First-principles data

Calculations on gaseous NiCp (name: (cyclopentadienyl)nickel) with ωB97X-D3(BJ) yield a length of the shortest bond between central Ni and ligand C of 2.134 Å and a longest center-to-ligand Ni–C distance of 2.162 Å.
With ωB97X-D3(BJ), we obtain for gaseous Ni(MeCp)(allyl)⁺ (doublet, rearranged, cation of: (allyl)(methylcyclopentadienyl)nickel) a minimum Ni-C distance of 2.122 Å.
With ωB97X-D3(BJ), we obtain for gaseous Ni(C2H4)(CO)3⁻ (doublet, in loosely held pieces, anion of: tricarbonyl(ethylene)nickel) a minimum Ni-C distance of 1.772 Å.
Calculations on gaseous Ni(EtCp)2⁺ (doublet, cation of: bis(ethylcyclopentadienyl)nickel) with ωB97X-D3(BJ) yield a length of the shortest bond between central Ni and ligand C of 2.067 Å, a longest center-to-ligand Ni–C distance of 2.124 Å and a EtCp-Ni-EtCp angle of 179 degrees.
Calculations on gaseous NiCp(OH)⁻ (doublet, anion of: (cyclopentadienyl)(hydroxo)nickel) with ωB97X-D3(BJ) yield a length of the shortest bond between central Ni and ligand C of 2.063 Å, a longest center-to-ligand Ni–C distance of 2.743 Å, a Ni–O distance of 1.849 Å and a Cnt–Ni–O angle (Cnt = cyclopentadienyl centroid) of 159 °.
With ωB97X-D3(BJ), we obtain for gaseous Ni(MeCp)2⁺ (doublet, cation of: bis(methylcyclopentadienyl)nickel) a length of the shortest bond between central Ni and ligand C of 2.081 Å, a longest center-to-ligand Ni–C distance of 2.123 Å and a MeCp-Ni-MeCp angle of 180 degrees.
With ωB97X-D3(BJ), we obtain for gaseous Ni(CO)3(py)⁻ (doublet, anion of: tricarbonyl(pyridine)nickel) a length of the shortest bond between central Ni and ligand C of 1.793 Å, a longest center-to-ligand Ni–C distance of 1.805 Å, a Ni–N distance of 2.027 Å, a smallest C–Ni–C valence angle of 112 °, a largest angle subtended at Ni by two C atoms of 113 ° and a smallest C–Ni–N bond angle of 105 °.
Calculations on gaseous NiCp⁻ (triplet, anion of: (cyclopentadienyl)nickel) with ωB97X-D3(BJ) (remark: a ground state's spin is unsure) yield a length of the shortest bond between central Ni and ligand C of 2.257 Å and a longest center-to-ligand Ni–C distance of 2.288 Å.